DFT results

When the (130) surface of TlSb15Br48 (Cm) is calculated with r2SCAN+rVV10, the surface energy σ is 0.16 J/m2.

We ran r2SCAN on the (102) surface of theta-CuGa2 (P4/mmm) and found that its surface energy σ is 1.01 J/m2.

We ran r2SCAN on monoclinic FePdSb₆ (110) (C2/m) (no spin) and found that its surface energy σ is 0.90 J/m2.

We ran r2SCAN on tetragonal Al₄Sr (101) (I4/mmm) and found that its surface energy σ is 0.90 J/m2.